Computed values

Q: What does PBEsol+SOC give for MgVO₃ (Cmcm)?
A: The largest spin moment on one atom is 0.987 μB and the largest orbital moment on one atom, in size is 0.013 μB.

Q: What does HSE give for Cs₂MnCl₅Br (I4mm)?
A: The largest spin moment on one atom is 3.297 μB.